First-principles data

crystal  symmetry  functional  result
SrCr(AsO4)2  C2/m  HSE06 hybrid DFT  max. abs. magnetic moment per Cr atom (within atomic spheres) 1.71 Bohr magnetons
Pb2CoWO6 (lead cobalt tungstate)  C2/m  HSE06 hybrid DFT  theoretical smallest direct gap 3.13 eV; theoretical band-gap energy (incl. SOC) 2.91 eV
TlPbGeTe3  P21/m  r2SCAN+rVV10  formation energy -0.2 eV atom⁻¹
YIrGaAl4  P4/mmm  r2SCAN meta-GGA  Vzz(Y) -0.26 ×10²¹ V/m²; Y-site field-gradient asymmetry parameter 0.00; Vzz(Ga) 3.95 ×10²¹ V/m²; Ga-site field-gradient asymmetry parameter 0.00; magnitude of CQ(Ga) 16.3 MHz; highest zero-field quadrupole resonance frequency of the Ga nuclei 8.17 MHz
Ti5Mn4Sn  P4/mmm  r2SCAN meta-GGA  average volume per atom 16 Å³/atom
C22H20CuN4O6  P-1  r2SCAN+rVV10  bulk modulus 16 GPa
K3GdCl6  P2_1/c  r2SCAN+rVV10  mean Bader atomic volume of potassium 21.5 Å³; mean Bader atomic volume of gadolinium 16.0 Å³; mean Bader atomic volume of chlorine 36.7 Å³
Mg3Pt2Ga4  C2/m  r2SCAN meta-GGA  N(EF) including spin-orbit coupling 0.26 per eV per atom
MnTiSe3  P2_1/m  r2SCAN+rVV10  mh* at 14° from [101] 0.94 m_0; mh* (∥ b) 1.8 m_0; mh* at 8° from [10−1] 2.6 m_0
Sc3Ta3Ru10B4  Amm2  r2SCAN meta-GGA  N(EF) including spin-orbit coupling 0.60 per eV per atom; cohesive energy with SOC 6.66 eV atom⁻¹
Na3YCr2S6  C2/m  r2SCAN meta-GGA  energy above the convex hull 41 meV per atom; E_coh per atom 4.19 eV atom⁻¹; D_calc 3.23 g cm⁻³
CuPSe  Pnma  r2SCAN meta-GGA  formation energy -0.2 eV atom⁻¹
Zr6MnCu  I4/mmm  r2SCAN meta-GGA  4d orbital population per Zr atom (occupied states) 3.2; centroid of the occupied Zr 4d PDOS (EF = 0) -1.52 eV; 3d orbital population per Mn atom (occupied states) 5.7; centroid of the occupied Mn 3d PDOS (EF = 0) -2.62 eV; 3d orbital population per Cu atom (occupied states) 9.6; centroid of the occupied Cu 3d PDOS (EF = 0) -3.41 eV
ScMg2Pt  Cmcm  r2SCAN meta-GGA  G-modulus 29.9 GPa; modulus of elasticity 79.8 GPa; Poisson's ratio σ 0.33; D_calc 6.00 g cm⁻³; modulus of hydrostatic compression 79.6 GPa; universal anisotropy 1.8
Sr10Cu5W2Mo3O30  P-1  r2SCAN+U  theoretical E_gap 1.9 eV
NaNi3(CO3)4  R32  HSE06 hybrid DFT  max. abs. magnetic moment per Ni atom (within atomic spheres) 1.64 Bohr magnetons